DFT results

Calculations on Li on C's site in 4H-SiC (P63mc) (4H polytype, quasi-cubic (k) C site, charge -1, Li relaxed off the site, like an interstitial beside a vacancy) with HSE06 (partly with r2SCAN force constants) + T-matrix (remark: not checked against measurements; the defect's scattering is probably a little low; a charged defect's resonance can depend on the cell's size; from a small supercell, whose images affect the defect strongly) yield a ν_res, lowest resonant scattering frequency of phonons, sharp or broad, from phase shifts of 6.9 THz.

Calculations on trifluoroacetylacetone (enol) adsorbed on Si(111), with one H on each top Si atom (not dissociated, surface concentration 0.87E14 cm-2) with HSE06-D3//r2SCAN+rVV10 (remark: not checked against measurements; at best metastable, as a reacted form is lower in r2SCAN+rVV10) yield an adsorption energy (negative if bound) of -0.42 eV.

With r2SCAN, we obtain for S interstitial migration in cuprite Cu2O (path: the lowest for long-range travel, charge 0) (remark: a rival form or path lies close; the supercell may bias an open shell's anisotropy; an unconfirmed saddle; depends on the cell's size; not checked against measurements) a minimum eigenvalue of ΔPij = Pij(saddle) − ⟨Pij(ground state)⟩, averaged over orientations, P being the elastic dipole tensor (positive for expansion) of -11.7 eV, an intermediate principal value of the saddle-point elastic dipole tensor relative to the orientation-averaged ground state (positive = expansive) of -11.6 eV and a largest eigenvalue of ΔPij = Pij(saddle) − ⟨Pij(ground state)⟩ averaged over orientations (positive for lattice expansion) of -6.0 eV.

With r2SCAN, we obtain for Ba on Hf's site next to Ta on Hf's site in monoclinic HfO2 (P21/c) (in its lowest form at each charge) (remark: not checked against measurements) a V_rel (q = -1, EF = VBM) of 17.0 Å^3, a V_rel (q = -1, EF = CBM) of 16.2 Å^3, a rate of change of the formation energy with equibiaxial tensile strain in (001), charge -1, Fermi level at the top of the valence band of -336 meV/% and a strain derivative of the defect formation energy under uniaxial tension along [100], charge state -1, Fermi level at the VBM of -148 meV/%.

Calculations on SiBr4 + TiCl4 → SiBr3Cl + TiBrCl3 (gas-phase ligand exchange) with transition-state theory with Eckart tunneling on ωB97M-V//ωB97X-D3(BJ) (remark: not checked against measurements) yield a log₁₀[k∞(100 °C)/(cm³ molec⁻¹ s⁻¹)] of -32.2, a log₁₀[k∞(200 °C)/(cm³ molec⁻¹ s⁻¹)] of -28.5, a log₁₀[k∞(300 °C)/(cm³ molec⁻¹ s⁻¹)] of -26.1 and a log₁₀[k∞(400 °C)/(cm³ molec⁻¹ s⁻¹)] of -24.4.

With r2SCAN, we obtain for InAlP2 in the P-4m2 structure with 6.25% substitution of Al by Ge (6.8×10²⁰ cm⁻³) (periodically doped ordered alloy, neutral impurities, r2SCAN cell parameters from before doping, excluding SOC) (remark: not checked against measurements) a theoretical mean energy of the minority-spin Ge s level in the gap (above the valence band edge) of 1.87 eV, a theoretical bottom of the minority-spin Ge s level in the gap (above the valence band edge) of 1.72 eV, a theoretical top of the minority-spin Ge s level in the gap (above the valence band edge) of 1.98 eV, a filling of the minority-spin Ge s level in the gap of 2 % and a share on Ge of the minority-spin Ge s level in the gap of 27 %.

Calculations on the etch step *TiI2 + *I → TiI3(g) (the Ti is an adatom, and takes I from the terrace) on Ti(0001) bearing 3.4 terrace I per nm² (1.19 nm² surface cell) with rev-vdW-DF2//r2SCAN+rVV10 (remark: not checked against measurements; its electronic state is in doubt; r2SCAN+rVV10's magnetism here may be an artefact; the saddle may be that of another motion) yield an energy barrier of 0.44 eV.

With optB88-vdW on rev-vdW-DF2 geometries, we obtain for an ordered monolayer of the alcohol C4H10O (R-OH → RO* + H*, R = butyl, H* on a surface anion) on bare RuO2(110) (2.55 molecules per nm², 1 per cell) (remark: not checked against measurements; r2SCAN+rVV10's magnetism here may be an artefact; noisy by about 0.05 eV) a work function of the bare surface of 5.75 eV.